Simulation summary

formula & symmetry & case & functional & remark & result \\
\hline
rocksalt MgO & - & complex formed by N replacing O and N replacing O (N$_{\mathrm{O}}$–N$_{\mathrm{O}}$), charge +3, spin 1/2, about C2v symmetry, nucleus: N with 1 N at 1.19 Å and 4 Mg at 1.98 to 2.51 Å, part of the defect, 1.19 Å from the atom with the most spin & hybrid DFT (HSE06) & - & ¹⁴N isotropic hyperfine coupling constant 7.21 MHz; ¹⁴N anisotropic hyperfine constant b (A∥ = a + 2b) 25.3 MHz; C$_Q$(¹⁴N) 6.30 MHz; quadrupolar asymmetry parameter η$_Q$ 0.31; Voronoi spin population of the atom 0.386 electrons; PAW-sphere s spin population of the atom 0.007 electrons \\
w-AlN & - & Pt replacing Al (Pt$_{\mathrm{Al}}$), charge +2, spin 1/2, about Cs symmetry, nucleus: N with 3 Al at 1.90 to 1.95 Å and 1 Pt at 1.97 Å, 1.97 Å from the atom with the most spin, mean of 2 alike & DD-PBE0 on HSE06 geometries & - & ¹⁴N isotropic hyperfine coupling constant 11.0 MHz; ¹⁴N anisotropic hyperfine constant b (A∥ = a + 2b) 10.9 MHz; C$_Q$(¹⁴N) 3.53 MHz; Voronoi spin population of the atom 0.195 electrons \\
c-BN & - & Mn replacing B (Mn$_{\mathrm{B}}$), charge -1, spin 5/2, about Td symmetry, nucleus: N with 3 B at 1.50 Å and 1 Mn at 1.86 Å, 1.86 Å from the atom with the most spin, mean of 4 alike & PBEsol on HSE06 geometries & - & ¹⁴N isotropic hyperfine coupling constant -0.85 MHz; ¹⁴N anisotropic hyperfine constant b (A∥ = a + 2b) 0.93 MHz; C$_Q$(¹⁴N) -2.26 MHz; Voronoi spin population of the atom 0.121 electrons \\
β-Si3N4 & P63/m & Pd on Si's site, charge -1, spin 3/2, about Cs symmetry, nucleus: N with 3 Si at 1.72 to 1.73 Å, 4.49 Å from the atom with the most spin & r2SCAN on HSE06 geometries & the ground state is unsure; in a test radical the isotropic part was over 25% off the all-electron value & ¹⁴N isotropic hyperfine coupling constant 1.96 MHz; ¹⁴N anisotropic hyperfine constant b (A∥ = a + 2b) 0.53 MHz \\
wurtzite GaN & - & complex formed by Be replacing Ga and Be replacing Ga (Be$_{\mathrm{Ga}}$–Be$_{\mathrm{Ga}}$), charge -1, spin 1/2, about Cs symmetry, nucleus: N with 1 Be at 1.77 Å and 2 Ga at 1.94 Å, with the most spin & r2SCAN on HSE06 geometries & in a test radical the isotropic part was over 25% off the all-electron value & ¹⁴N isotropic hyperfine coupling constant 51.4 MHz; ¹⁴N anisotropic hyperfine constant b (A∥ = a + 2b) 36.5 MHz \\
alpha-quartz SiO2 & P3221 & N on O's site next to interstitial Li, charge +1, spin 1/2, about C1 symmetry, nucleus: N with 2 Si at 1.72 to 1.73 Å and 1 Li at 2.00 Å, part of the defect and with the most spin & DD-PBE0 on HSE06 geometries & - & ¹⁴N isotropic hyperfine coupling constant 29.0 MHz; ¹⁴N anisotropic hyperfine constant b (A∥ = a + 2b) 40.6 MHz; C$_Q$(¹⁴N) 5.88 MHz; Voronoi spin population of the atom 0.899 electrons \\
Si2N2O & Cmc21 & B on Si's site next to N on O's site, charge -1, spin 1/2, about C1 symmetry, nucleus: N with 1 B at 1.60 Å and 2 Si at 1.70 to 1.71 Å, 2.43 Å from the atom with the most spin & DD-PBE0 on HSE06 geometries & - & ¹⁴N isotropic hyperfine coupling constant 16.0 MHz; ¹⁴N anisotropic hyperfine constant b (A∥ = a + 2b) 3.03 MHz; C$_Q$(¹⁴N) -2.26 MHz; Voronoi spin population of the atom 0.055 electrons \\
ordered Hf$_{0.5}$Zr$_{0.5}$O$_2$ & Pc & complex formed by Al replacing Hf and N replacing O (Al$_{\mathrm{Hf}}$–N$_{\mathrm{O}}$), polar orthorhombic phase, Hf and Zr in alternate (001) planes, charge -1, spin 1/2, on the O site with 2 Hf and 1 Zr at a mean 2.11 Å, about C1 symmetry, nucleus: N with 1 Al at 1.97 Å, 1 Hf at 2.23 Å and 1 Zr at 2.25 Å, part of the defect and with the most spin & DD-PBE0 on HSE06 geometries & this charge is never the stable one & ¹⁴N isotropic hyperfine coupling constant 21.1 MHz; ¹⁴N anisotropic hyperfine constant b (A∥ = a + 2b) 37.6 MHz; C$_Q$(¹⁴N) 5.70 MHz; Voronoi spin population of the atom 0.859 electrons \\